When triclinic O33 V1 W11 (P1, #1) is calculated with r2SCAN+U, the formation energy is -2.17 eV per atom.
We ran r2SCAN+U on TlY16Ni14PaO56 (C2/m) and found that its volume is 11.2 Å³ per atom.
We ran r2SCAN+U on monoclinic Cu1 In11 O48 W12 (Cm, #8) and found that its density is 8.21 g/cm³ and its energy above competing phases is 27 meV/atom.
We ran r2SCAN+rVV10 on cubic Ba3 Bi1 O1 (Pm-3m, #221) and found that its net magnetic moment is 0.00 μB per atom.
We ran HSE06 on rhombohedral As1 O8 Sr3 V1 (R3, #146) and found that its theoretical least direct gap is 5.67 eV.
We ran r2SCAN on Ti3CoNi2Pt6 (P4/mmm) and found that its formation energy is -0.80 eV per atom.
When rhombohedral As5 La3 O12 (R3, #146) is calculated with HSE06, the theoretical band gap is 4.69 eV.
When CoScTe (F-43m) is calculated with r2SCAN, the formation energy is -0.77 eV per atom.